DFT results

amorphous InGaZnO4 (cooled at 3 K/ps), O atom (bonded to 1 Ga and 3 Zn; 3.32 Å from the defect) at interstitial H (charge +1; as a hydroxyl; nearest metals Zn at 2.4 Å, In at 2.7 Å, Zn at 2.9 Å, Ga at 3.0 Å and Zn at 3.0 Å)
functional: HSE06 on r2SCAN geometries
remark: such values missed their lab check; a learned potential made the glass; includes a lasting rearrangement of the glass
quadrupole coupling C_Q of ¹⁷O: 2.25 MHz